First-principles data

Na2Li2NpO5 (space group Cm), (010) surface, 4.5 Å film by DFT-PBEsol => electron affinity 2.35 eV
CrSbSe(001) slab (space group P213), 9.4 Å thick layer by DFT-PBEsol => electron affinity 4.68 eV
Cs2BaCd2Te4(010) slab (space group C2/m), 4.7 Å thick layer by PBEsol+D3(BJ) => electron affinity 1.91 eV
Sr3SSe2 (space group P-3m1), (11-20) surface, 8.7 Å film by r2SCAN+D3(BJ)-ATM => electron affinity 1.80 eV
FrYO2(11-20) slab (space group P63/mmc), 8.9 Å thick layer by DFT-PBEsol => electron affinity 1.14 eV
KCl2 (space group C2/m), (010) surface, 6.5 Å film by TASK => electron affinity 2.81 eV
monoclinic lutetium oxide(100) slab, 17.9 Å thick layer by DFT-r2SCAN => electron affinity 1.58 eV [measured: Lu2O3 (Ia-3): electron affinity 2 eV]
CsZnI3(110) slab (space group C2/m), 8.2 Å thick layer by DFT-HSE06 => electron affinity 2.19 eV
CsPbCl2Br(101) slab (space group P4/mbm), 9.4 Å thick layer by N12-SX => electron affinity 2.23 eV
YSc2N3(100) slab (space group Pmmn), 9.7 Å thick layer by BEEF-vdW => electron affinity 2.70 eV
CaThBr6 (space group Pmma), ultrathin sheet, number of layers: 2 by SCAN+rVV10 (remark: doubtful: the cell may not be fully relaxed) => electron affinity 4.19 eV
MgCdHgS3, thin (010)-oriented layer, ~8 Å thick ({100} of the parent tetragonal lattice) by WC => electron affinity 3.98 eV
Pb4SnS4Te(11-20) slab (space group R3m), 6.3 Å thick layer by WC (remark: doubtful: the cells may differ in a second way, such as a distortion that only some of them made, so their differences needn't come from the stated change) => electron affinity 3.93 eV
Li3LaAs2(10-10) slab (space group P-3m1), 18.7 Å thick layer by HSE12s => electron affinity 3.58 eV
Rb2AgRhCl6 (space group P-3m1), (10-10) surface, 12.0 Å film by r2SCAN+D3(BJ)-ATM => electron affinity 3.57 eV
ordered MoS1.2Se0.8 (space group Cm), ultrathin sheet, number of layers: 2 by HSE06+D3(BJ) => electron affinity 4.08 eV
ordered In0.8Al0.2P0.4Sb0.6(010) slab (space group Cm), 8.7 Å thick layer by DFT-HSE06 => electron affinity 3.67 eV
BeHgZnS3 (space group Imm2), (100) surface, 7.4 Å film by DFT (LDA) => electron affinity 4.44 eV
ordered Cd0.4Hg0.6Te(100) slab (space group Imm2), 9.2 Å thick layer by DFT-HSE06 => electron affinity 3.94 eV
ordered Ga0.8Al0.2Sb(100) slab (space group I-4m2), 8.7 Å thick layer by DFT-r2SCAN => electron affinity 4.01 eV
ordered Ga0.5Al0.5N, thin (010)-oriented layer, ~8 Å thick by DFT-PBEsol => electron affinity 3.13 eV
KTlI2(11-20) slab (space group R-3m), 7.4 Å thick layer by DFT-r2SCAN => electron affinity 2.30 eV
Rb2NaP(10-10) slab (space group P63/mmc), 4.6 Å thick layer by r2SCAN+SOC => electron affinity 1.42 eV
AcOH(10-10) slab (space group R-3m), 7.2 Å thick layer by BEEF-vdW => electron affinity 2.55 eV